{"formula": "Sc3Pt2 intermetallic", "case": "(10-10) slab, around 12 angstroms thick, outermost platinum swapped out for palladium", "xc": "HSE06 hybrid DFT", "computed band gap Eg [eV]": 0.0}
{"formula": "BaMn2Bi2", "sg": "I4/mmm", "case": "Sb substituting for Bi, 1 in 10", "xc": "r2SCAN meta-GGA", "remark": "not the ground state", "density of electronic states g(E) within roughly 0.4 eV on either side of the Fermi level [states/eV per atom]": 0.539, "spin polarization near the Fermi level [%]": -44.11, "net spin magnetization integrated over the cell [Bohr magnetons]": 47.12, "maximum local spin moment [Bohr magnetons]": 4.516}
{"formula": "AuCoO2", "sg": "R-3m", "case": "(11-20) surface, 10.0 Å film", "xc": "HSE06 hybrid DFT", "remark": "doubtful: it includes the strain energy of another functional's geometry", "surface formation energy [J/m²]": 1.1}
{"formula": "TaIr intermetallic", "sg": "Pmma", "case": "(100) face, film 13.7 angstroms in thickness", "xc": "mBEEF", "WF [eV]": 4.5}
{"formula": "Mn8Co10NiPd intermetallic", "sg": "I4/mmm", "xc": "PET-OMat-S (machine-learned potential)", "formation enthalpy [eV per atom]": 0.0}
{"formula": "germanium dioxide (GeO2)", "sg": "Pnma", "xc": "GW (G0W0@r2SCAN)", "computed direct band gap [eV]": 5.779, "measured": "GeO2 (rutile, P42/mnm): band gap 4.68 eV"}
{"formula": "Sr3PbCu2O4F4", "sg": "Amm2", "xc": "HSE06 hybrid DFT", "density of electronic states g(E) within roughly 0.4 eV on either side of the Fermi level [states/eV per atom]": 0.088}
{"formula": "In6NP2As3", "sg": "P1", "case": "neutral vacant P site (Va_P) (site 2 of 2), 24-atom cell, chemical potentials of the pure elements", "xc": "HSE06 hybrid DFT", "remark": "doubtful: it includes the strain energy of another functional's geometry", "formation energy E_f [eV]": 2.3}
{"formula": "CrRh2Sn intermetallic", "sg": "P4/mmm", "case": "Pt-for-Rh substitution (Pt_Rh), sublattice concentration 1/16", "xc": "N12", "remark": "doubtful: it includes the strain energy of another functional's geometry", "energy of substitution [eV]": 0.1}
{"formula": "ordered In2Se0.5S0.5", "sg": "Pm", "xc": "HSE06 hybrid DFT", "computed band gap Eg [eV]": 0.0}
{"formula": "γ-magnesium orthosilicate", "case": "Re-for-Mg substitution (Re_Mg), sublattice concentration 1/8", "xc": "r2SCAN meta-GGA", "remark": "doubtful", "maximum local spin moment [Bohr magnetons]": 0.627}
{"formula": "In5N2As2Sb", "sg": "Cm", "case": "(010) face, film 8.0 angstroms in thickness", "xc": "PET-MAD-S 1.6 (machine-learned potential)", "surface formation energy [J/m²]": 0.5}
{"formula": "Cu8Sn", "sg": "I4/mmm", "case": "(100) surface, 7.8 Å film", "xc": "GGA-PBEsol", "remark": "doubtful", "density of electronic states g(E) within roughly 0.2 eV on either side of the Fermi level [states/eV per atom]": 0.339}
{"formula": "Ag2BiSbSe4", "sg": "Imma", "case": "(110) face, film 11.4 angstroms in thickness", "xc": "HSE06 hybrid DFT", "mean NN distance [Å]": 2.660, "slab thickness d between the centres of the outermost atoms [Å]": 10.24, "shortest interatomic contact [Å]": 2.594}
{"formula": "CsMgAgS2", "sg": "Cmme", "xc": "WC", "remark": "doubtful", "hole effective mass mh* harmonically averaged over directions [m₀]": 0.592}
{"formula": "rubidium thallium indium bromide (RbTl2InBr4)", "sg": "P2/m", "xc": "r2SCAN meta-GGA", "computed max. energy gap near EF [eV]": 2.093, "computed electronic gap between occupied and empty levels [eV]": 2.093}
{"formula": "K3NaFeCl6", "sg": "R-3c", "xc": "N12", "remark": "doubtful", "computed max. energy gap near EF [eV]": 1.153}
{"formula": "VIr3", "sg": "P63/mmc", "case": "(0001) surface, 6.5 Å film", "xc": "GGA-PBEsol", "surface formation energy [J/m²]": 2.9}
{"formula": "GaAl5As6", "sg": "P-4m2", "case": "neutral As-on-Al antisite (site 1 of 3), 48-atom cell", "xc": "r2SCAN meta-GGA", "mean outward relaxation of the nearest neighbours around the defect [Å]": 0.142, "maximum host-atom displacement Δr_max [Å]": 0.151}
{"formula": "rubidium potassium thallium iodide (RbK2Tl3I6)", "sg": "C2/m", "xc": "HSE06 hybrid DFT", "me* [m₀]": 0.42}
{"formula": "LaCuO3", "sg": "R-3c", "xc": "optB88-vdW", "density of electronic states g(E) within roughly 0.4 eV on either side of the Fermi level [states/eV per atom]": 0.255}
{"formula": "FePt2Ni intermetallic", "sg": "I-4m2", "xc": "PBEsol+SOC", "magnetization M [μB per atom]": 1.0}
{"formula": "BeCd2SeTe2", "sg": "Imm2", "xc": "r2SCAN meta-GGA", "me* [m₀]": 0.14}
{"formula": "calcium silver oxide (CaAg2O4)", "sg": "I41/a", "case": "Cu-for-Ag substitution (Cu_Ag), sublattice concentration 1/8", "xc": "SevenNet-0+D3(BJ) (machine-learned potential)", "energy of substitution [eV]": -1.0}
{"formula": "ordered In0.8Al0.2N", "sg": "Cm", "case": "(010) face, film 6.9 angstroms in thickness", "xc": "r2SCAN+D3(BJ)", "VBM depth below vacuum [eV]": 5.4}
{"formula": "Ti2MoGe2Si4", "sg": "C222", "case": "Ga-for-Ge substitution (Ga_Ge), sublattice concentration 1/8", "xc": "HSE06 hybrid DFT", "energy of substitution [eV]": 0.0}
{"formula": "RbNbAsO5Cl", "sg": "P4/nmm", "case": "(100) face, film 10.0 angstroms in thickness", "xc": "HSE03", "remark": "doubtful: it includes the strain energy of another functional's geometry", "surface formation energy [J/m²]": 0.5}
{"formula": "UPtAl intermetallic", "sg": "P-62m", "case": "(10-10) face, film 5.9 angstroms in thickness", "xc": "GGA-PBEsol", "WF [eV]": 3.0}
{"formula": "four-layer hexagonal barium ruthenate", "xc": "PBEsol+DMFT", "maximum long-time d-shell magnetic moment in the paramagnetic phase [Bohr magnetons]": 0.742, "largest equal-time local magnetic moment of any d shell [Bohr magnetons]": 1.684, "ratio of the quasiparticle effective mass to the band mass": 1.807}
{"formula": "Si3CSn2", "sg": "Cm", "case": "neutral vacant Si site (Va_Si) (site 3 of 3), 36-atom host supercell", "xc": "HISS", "density of electronic states g(E) within roughly 0.4 eV on either side of the Fermi level [states/eV per atom]": 0.153}
{"formula": "TiPtIn intermetallic", "sg": "P-62m", "xc": "r2SCAN meta-GGA", "formation enthalpy [eV per atom]": -0.7}
{"formula": "molybdenum cobalt silicide (MoCoSi)", "sg": "Pnma", "xc": "DFT-LDA", "density of electronic states g(E) within roughly 0.4 eV on either side of the Fermi level [states/eV per atom]": 0.836}